Within HSE06, the silicon-vacancy pair (Si_Ga–Va_In) in IGZO (InGaZnO4) [P2/m, #10] (Ga and Zn ordered in rows, charge -1, spin 1/2, on the In site with 6 O at a mean 2.19 Å, about C1 symmetry, nucleus: Si with 4 O at 1.62 to 1.68 Å, part of the defect, 3.82 Å from the atom with the most spin) (remark: the isotropic part lacks core polarization) is found to have a ²⁹Si isotropic hyperfine coupling constant of 0.20 MHz and a ²⁹Si dipolar hyperfine coupling T (A∥ = a_iso + 2T) of -0.27 MHz.
Within HSE06, the hydrogen-nitrogen pair (H_i–N_i) in monoclinic hafnium oxide [P2_1/c, #14] (charge -1, spin 1/2, about C1 symmetry, nucleus: Hf with 7 O at 2.05 to 2.33 Å and 1 N at 2.28 Å, 2.28 Å from the atom with the most spin) (remark: this charge is never the stable one) is found to have an atomic spin population (Voronoi partitioning) of 0.005 electrons, a Ns↑ − Ns↓ in the atom's PAW sphere of -0.001 electrons, a p-orbital spin population in the atom's PAW sphere of 0.001 electrons and a Nd↑ − Nd↓ in the atom's PAW sphere of 0.005 electrons.
The etch step (*O)SiF3 + CH2F2(g) → *OCH2F + SiF4(g) (CH2F2 breaking the last Si-O back bond; once the site has reacted with 2 HF) on a-SiO2 (4.1 OH/nm²) (at the silicon atom originally bound to fluorine at 1.56, 1.57 and 1.57 Å and to oxygen at 1.60 Å, with the 1.60 Å bond being cleaved, 1.45 nm² slab model) was studied in r2SCAN+rVV10 (remark: not checked against measurements; a better way to the gas may need less; one patch of a glass that a learned potential made; one site of one small amorphous model; the surface is metastable, as it has a lower form), where its energy required to desorb the volatile reaction product equals 0.42 eV.
MeOH adsorbed on fluorinated β-Ga2O3(010), with 2.9 terminal F and 8.7 bridging F per nm² (molecular adsorbate, areal density 0.73 nm⁻²) was studied in r2SCAN+rVV10 (remark: the surface is metastable, as it has a lower form), where its energy cost of deforming the surface to its adsorbed geometry equals 0.46 eV, its adsorbate distortion energy equals 0.08 eV, its interaction term of the adsorption energy, with adsorbate and surface in their deformed geometries equals -2.39 eV, its non-local van der Waals contribution to the adsorption energy equals -0.19 eV, its change in vibrational zero-point energy (ZPE) due to adsorption equals 0.10 eV and its highest harmonic wavenumber of the adsorbate equals 3179 cm⁻¹.
gaseous ZrClBr2⁻ (triplet, anion of: dibromochlorozirconium) was studied in ωB97X-D3(BJ) (remark: a ground state's spin is unsure), where its d(Zr–Cl) equals 2.422 Å, its distance between the central Zr atom and a coordinating Br atom equals 2.603 Å, its angle Br-Zr-Br equals 108 degrees, its θ_min(Br–Zr–Cl) equals 125 degrees and its largest bromine–zirconium–chlorine bond angle equals 126 degrees.
Within ωB97M-V//ωB97X-D3(BJ), gaseous Mo(CO)2(PH3) (name: dicarbonyl(phosphine)molybdenum) is found to have a Mo 4d contribution to the hole orbital after ionisation without geometry relaxation of 75 %, an O 2p contribution to the hole orbital after ionisation without geometry relaxation of 10 %, a C 2p contribution to the hole orbital after ionisation without geometry relaxation of 7 %, a H 1s contribution to the hole orbital after ionisation without geometry relaxation of 6 % and a hole-orbital RMS radius (vertical ionisation) of 1.7 Å.
A vanadium-on-zinc substitution in wurtzite zinc oxide [P6_3mc, #186] (charge +2, spin 1/2, about Cs symmetry, nucleus: Zn with 4 O at 1.94 to 2.10 Å, 3.28 Å from the atom with the most spin, mean of 4 alike) was studied in HSE06 (remark: the isotropic part lacks core polarization), where its isotropic hyperfine coupling constant of ⁶⁷Zn equals 4.24 MHz and its ⁶⁷Zn anisotropic hyperfine constant b (A∥ = a + 2b) equals 0.32 MHz.
Within HSE06 on r2SCAN+rVV10 geometries, zb-Al0.75Sc0.25N:Ga with Ga on 8.33% of cation sites (cell and ions relaxed to zero stress, single Al32Sc12Ga4N48 SQS cell) (remark: not checked against measurements) is found to have a valence band offset relative to the wurtzite phase (anion-aligned) of -0.17 eV and a conduction band minimum relative to that of the wurtzite phase, anion-aligned of -0.81 eV.
Within rev-vdW-DF2, COH* → OH* + C* on O-precovered Ru(0001) (9.8 O/nm²) (supercell area of 1.02 nm²) (remark: not checked against measurements) is found to have an energy change of the surface reaction, each species adsorbed on its own of 1.08 eV.
Within ωB97M-V/SMD//B3LYP-D4, the third transition state in the aqueous cleavage of the Si-O bond of Si(OH)2F-OSiH3 (a cluster model of SiO2) by water (3 further explicit waters, in pure water, associative path; at this point: H transfer) is found to have a Si(central)–O(leaving) Wiberg index of 0.44, an IAO charge on the central Si atom of 1.92 e and an IAO atomic charge on the departing O atom of -0.92 e.
The reaction [C2H5S]* + MoO2Cl2 → Cl* + [C2H5S]MoO2Cl at a full inhibitor layer of ethanethiol (bound by EtSH → C2H5S* + ½ H2; 5.0 per nm²) on bare TiN(100) (1.78 nm² cell, gas at 10 Pa) was studied in transition-state theory on optB88-vdW//r2SCAN+rVV10 (remark: not checked against measurements; an upper limit; with estimated vibrations), where its log10 of the reactive sticking probability at 400 °C equals -0.1.
CH3OH(ads) → CH2OH(ads) + H(ads) on Si-terminated tetragonal WSi2(112) was studied in RPBE//rev-vdW-DF2, where its barrier height from the adsorbed reactant to the transition state equals 1.57 eV and its energy of the activated complex relative to the reactant in the gas phase equals 1.36 eV.
Ti substituting for Ga, with H added, near the a-Al2O3/a-InGa3Zn2O8 interface (distance from interface 1 into the amorphous InGa3Zn2O8: 2.2 Å) was studied in HSE06 (remark: one site in one model; not checked against measurements), where its DFT reaction energy of passivation against H2 molecules, EF at mid-gap in amorphous InGa3Zn2O8 (negative values exothermic) equals -1.66 eV.
the gas-phase dissociative ionization e⁻ + WF3Cl3 → WF3Cl2⁺ + Cl + 2 e⁻ was studied in r2SCAN-D4//ωB97X-D3(BJ) (remark: not checked against measurements), where its thermodynamic threshold (T = 0 K) equals 11.47 eV.
the aqueous conversion of [Zr(SO3)(OH)2(H2O)4] (dodecahedral, singlet, ligand bound by 2 O) to [Zr(SO3)(OH)2(H2O)3] (pentagonal bipyramidal, singlet, ligand bound by 2 O) (balanced by liquid water; ligand, in any protonation state: sulfite) was studied in ωB97M-V/SMD//B3LYP-D4 with no outer waters (remark: not checked against measurements), where its standard Gibbs free energy change at 25 °C equals -21.7 kJ mol⁻¹.
1T-SnS2 (monolayer, free-standing), defect: Au adatom was studied in r2SCAN+rVV10, where its thermodynamically stable charge state with the Fermi level at mid-gap equals 1 e.
aqueous-phase [In(HPO4)(H2O)5]+ (octahedral, singlet, ligand bound by 1 phosphoryl O, protonated at phosphoryl O; ligand, in any protonation state: phosphate) was studied in ωB97M-V/SMD//B3LYP-D4 with no outer waters, where its orbital energy of the HOMO equals -10.073 eV, its LUMO energy level (E_LUMO, potentially a diffuse state) equals 0.011 eV, its continuum solvation energy equals -595.7 kJ mol⁻¹ and its magnitude of the dipole moment with the center of mass as origin equals 29.12 D.
An O atom (bonded to 2 In and 1 Ga; 2.70 Å from the defect) at interstitial H (charge +1; as a hydroxyl; nearest metals Ga at 2.4 Å, In at 2.7 Å, In at 2.7 Å, Ga at 2.9 Å and Ga at 3.1 Å) in amorphous multicomponent oxide with In, Ga and Zn cations in a mole ratio of 4:1:1 was studied in r²SCAN (remark: not checked against measurements; a learned potential made the glass; without the cell's charged background, about 0.2 eV higher per unit of positive charge; with the core hole its sign may differ), where its initial-state O 1s core-level binding energy shift relative to the O average in the defect-free film equals 0.16 eV and its initial-state ΔBE(O 1s) vs. the same atom without the defect equals 0.14 eV.
An O atom (bonded to 3 In and 1 Ga; 3.51 Å from the defect) at interstitial H (charge -1; as H on metal; nearest metals In at 1.8 Å, In at 2.0 Å, Ga at 2.8 Å, In at 3.0 Å and Ga at 3.7 Å) in amorphous ternary oxide containing indium and gallium in a mole ratio of 3 to 1 was studied in r²SCAN (remark: such values missed their lab check; a learned potential made the glass; usually not the lowest form at this charge), where its ¹⁷O QCC (C_Q) equals 1.95 MHz and its EFG tensor asymmetry equals 0.45.
A C atom (in C5MoO5; bonded to O and Mo, and to 2 Ru of the surface; one of 2 alike) of reacted Mo(CO)6 (split into C5MoO5 (on Al and Ru) and CO (on Al and Ru)) on clean RuAl(110) (adsorbed at a surface density of 1.00 × 10¹⁴ per cm²) was studied in RPBE ΔSCF on r2SCAN+rVV10 geometries (remark: not checked against measurements; other products may be lower), where its C 1s core-level shift (work function of the adsorbate-free surface added) with respect to C bound to O and Mo in gaseous molybdenum hexacarbonyl equals -3.26 eV.
Within a collision-limit estimate on r2SCAN-D4//PBE0-D3(BJ), the gas-phase reaction Mg(NHMe)2 → Mg(NHMe) + NHMe (remark: not checked against measurements) is found to have an upper bound on log10(k∞/s⁻¹) at 200 °C of -12.2, an upper bound on log10(k∞/s⁻¹) at 300 °C of -6.8 and an upper bound on log10(k∞/s⁻¹) at 400 °C of -3.0.
Within r2SCAN with HSE06 band edges, tungsten at an interstitial site in corundum (alumina) (remark: a lower state may be missing; an unsure finite-size correction; the guest may have taken a host atom's site) is found to have a 0–0 transition energy for hole capture starting from charge state +2 of 4.60 eV, a Franck–Condon shift for hole capture at charge +2 of 2.92 eV and a photoluminescence linewidth at 300 K for recombination of a valence-band hole with the defect in charge state +2 of 1.05 eV.
the H2O_ads → OH_ads + H_ads step on the Ru/Si-terminated surface of CsCl-type RuSi(110) was studied in harmonic transition-state theory on rev-vdW-DF2 (remark: this method missed its lab check on barriers), where its log10 of the forward rate constant in s⁻¹ at 200 °C equals 4.7, its log10 of the forward rate constant in s⁻¹ at 300 °C equals 5.9, its log10 of the forward rate constant in s⁻¹ at 400 °C equals 6.8, its log10(k_rev/s⁻¹) at 300 °C, per site at unit coverages equals 3.8 and its base-10 logarithm of the reactive sticking coefficient at 300 °C equals -5.5.
Within LAK on r2SCAN geometries, R3m InGaZnO4 with 11.1% of the Zn atoms replaced by Mg (1.4×10²¹ cm⁻³) (crystalline, separate Ga and Zn layers, periodic dopants (q = 0), undoped r2SCAN cell, w/o SOC) (remark: not checked against measurements) is found to have a ratio of doped to pristine conduction band velocity where EF would lie with one electron per dopant, corrected for the array's zone folding of 0.99, an unfolded conduction band (CB) weight at the Fermi level for an electron density equal to the dopant density of 100 %, a Mg contribution to the conduction band at the energy reached by filling it with one electron per dopant of 0.2 % and a projected weight of the undoped conduction band on the atom to be replaced, at the level one electron per dopant would reach of 0.9 %.
Within PBEsol, wurtzite AlN doped with La (25% of all cation sites), with the dopants restricted to alternating c-planes (supercell of Al36La12N48, σij = 0 for all components) is found to have a c-axis longitudinal acoustic velocity with piezoelectric stiffening of 7.69 km/s.
Within r2SCAN ΔSCF on r2SCAN+rVV10 geometries, a Cl atom (bonded to Si; Cl-Si 2.08 Å; one of 4 alike) of intact adsorbed Si2Cl6 on clean (100) surface of silicon with p(2×2) ordering of buckled dimers (adsorbed at a surface density of 0.85 × 10¹⁴ per cm²) (remark: not checked against measurements; at best metastable, as a reacted form is lower) is found to have a Cl 2p3/2 binding energy shift relative to Cl bonded to Si in gas-phase Si2Cl6 of -2.16 eV, a Cl 2p3/2 XPS shift due to initial-state effects, relative to Si-bound Cl in Si2Cl6 vapor of -0.39 eV and a final-state contribution to the Cl 2p3/2 core-level shift relative to Cl bonded to Si in gas-phase Si2Cl6 of -1.77 eV.
Within r²SCAN, N on Ge's site next to P on Ge's site in diamond-cubic Ge [Fd-3m] (at the measured lattice, charge 0) is found to have an average net Bader charge of 3 germanium atoms at a distance of 2.6 Å from the defect centre of 0.52 e, an average net Bader charge of 3 germanium atoms at a distance of 3.3 Å from the defect centre of 0.17 e, an average net Bader charge of 5 germanium atoms at a distance of 3.9 Å from the defect centre of -0.01 e and an average net Bader charge of 3 germanium atoms at a distance of 4.8 Å from the defect centre of -0.01 e.
Within ωB97M-V/SMD//B3LYP-D4, the aqueous cleavage of the Ge-Si bond of Ge(SiH3)(OH)2-SiH3 (a cluster model of SiGe) by HF2⁻ (3 further explicit waters, etchant at 1 mol/L, associative path) (remark: this method missed its lab check) is found to have a G(reactant complex) − G(separated reactants) at 25 °C of 17.2 kJ mol⁻¹, a ΔG of TS1 for Ge-F bond formation at 25 °C with respect to the separate reactants of 48.6 kJ mol⁻¹, a G_rel of the 1st intermediate (adduct, T = 25 °C, referenced to separated reactants) of 25.3 kJ mol⁻¹, a ΔG of TS2 vs. separated reactants (Ge–Si cleavage, 25 °C) of 131.7 kJ mol⁻¹, a Gibbs free energy change at 25 °C from the separated reactants to the second intermediate, with the bond broken and a new group bonded to the central atom of 123.4 kJ mol⁻¹ and a G_rel of the 3rd TS (H transfer, T = 25 °C, zero at separated reactants) of 128.1 kJ mol⁻¹.
The reaction N-AlMeCl* + NH3 → N-AlCl(NH2)* + CH4 (co-reactant's ligand exchange; following N-H* + AlMe2Cl → N-AlMeCl* + CH4; the grafted Al is bonded to one N and two NH2 of the surface) on β-Si3N4(0001) with mixed NH2 (6.0 per nm²) and NH (6.0 per nm²) termination (1.50 nm² supercell) was studied in ωB97M-V//r2SCAN+rVV10 (remark: not checked against measurements), where its adsorption energy before reaction, E(adsorbed) − E(separated) equals -0.39 eV, its energy of reaction between isolated reactants and isolated products equals -0.94 eV, its reaction energy from separated reactants to adsorbed products, before desorption equals -1.12 eV and its E_des (product) equals 0.18 eV.
gaseous MoCl3(OtBu) (name: (tert-butoxo)trichloromolybdenum) was studied in ωB97M-V//ωB97X-D3(BJ), where its ground-state multiplicity equals 3.
the addition MoOF4(g) + N2H4(g) → Mo(NH2NH)(OH)F4(g) was studied in ωB97M-V//ωB97X-D3(BJ) (remark: not checked against measurements), where its ΔH_rxn at 298 K equals -3.6 kJ mol⁻¹, its reaction Gibbs energy ΔrG at 100 °C and 1 bar equals 60.7 kJ mol⁻¹, its reaction Gibbs energy ΔrG at 200 °C and 1 bar equals 77.6 kJ mol⁻¹, its reaction Gibbs energy ΔrG at 300 °C and 1 bar equals 94.3 kJ mol⁻¹ and its reaction Gibbs energy ΔrG at 400 °C and 1 bar equals 110.6 kJ mol⁻¹.
Within a collision-limit estimate on PBE0-D3(BJ), the gas-phase reaction InEt2(hmds) → InEt(hmds) + Et (hmds: bis(trimethylsilyl)amido) (remark: not checked against measurements) is found to have an upper bound on log10(k∞/s⁻¹) at 200 °C of -5.1, an upper bound on log10(k∞/s⁻¹) at 300 °C of -0.7 and an upper bound on log10(k∞/s⁻¹) at 400 °C of 2.5.